Simulation summary

Task: estimate the EV93 result for the (010) surface of BaAs3 (P21/c) (11.7 Å film).
Answer: computed band gap 0.00 eV

Task: estimate the HSE06 result for CaFeGe2O6 (C2/c).
Answer: computed band gap 1.79 eV

Task: estimate the PBEsol result for an In-on-Gd substitution (site 1 of 2) in gadolinia (Ia-3) (1 in 16).
Answer: lattice constant a 10.69 Å, mean distance from the doped site to its 6 nearest neighbours 2.229 Å and change in volume per atom -0.874 %

Q: What does r2SCAN give for a Ni-on-Cu substitution in CuPd5Mn2 (I4/mmm) (1 in 4)?
A: The lattice constant a is 5.545 Å, the lattice constant c is 7.505 Å, the mean distance from the doped site to its 12 nearest neighbours is 2.725 Å and the change in volume per atom is -0.175 %.

Task: estimate the PBE0 result for SrV2P4O14 (P-1).
Answer: computed gap between filled and empty levels 4.025 eV and largest spin moment on one atom 1.651 μB

Q: What does r²SCAN+D3(BJ) give for the (10-10) surface of InBiO2 (P63/mmc) (5.8 Å film) (remark: doubtful)?
A: The density of states within about 0.2 eV of the Fermi level is 0.198 states/eV per atom.

Q: What does r2SCAN give for a (100)-cut slab of SnInAu2Ba (about 9 Å thick, with Pt for the outermost Au) (remark: doubtful)?
A: The density of states within about 0.2 eV of the Fermi level is 0.631 states/eV per atom.

Task: estimate the PBEsol result for trirutile WCr2O6 (remark: not the ground state).
Answer: net moment 0.67 μB per atom

Task: estimate the HSE06 result for a (11-20)-oriented surface of CuNi5 (P-6m2) (4.9 Å film) (remark: doubtful: the cells may be in different spin or electronic states, so their differences needn't come from the stated change).
Answer: work function 4.19 eV

Task: estimate the HISS result for HfWSi (Pnma).
Answer: density of states within about 0.4 eV of the Fermi level 0.283 states/eV per atom

Q: What does PBEsol give for BiInCuCo (Pmn2_1)?
A: The energy of formation is 0.14 eV per atom.

Q: What does LDA give for the (010) surface of SiGe (Cm) (7.9 Å film, hydrogen-capped) (remark: doubtful: it includes the strain energy of another functional's geometry)?
A: The surface energy relative to the bulk and H2 molecules is 0.203 J/m².

Task: estimate the r2SCAN result for a neutral Zn-on-In antisite (site 2 of 2) in InZnBr3 (P1) (30-atom cell, from the pure elements) (remark: doubtful: it includes the strain energy of another functional's geometry).
Answer: defect formation energy 1.45 eV

Q: What does MS0 give for a (10-10)-oriented surface of Au3Pd (P6_3/mmc) (9.8 Å film)?
A: The computed band gap is 0.00 eV.

Task: estimate the BEEF-vdW result for a (110)-oriented surface of Rh3Nb2Mg (P4/mmm) (6.2 Å film).
Answer: density of states within about 0.2 eV of the Fermi level 0.896 states/eV per atom

Task: estimate the optB88-vdW result for Cu2LaSrSb2 (P-3m1).
Answer: density of states within about 0.4 eV of the Fermi level 0.397 states/eV per atom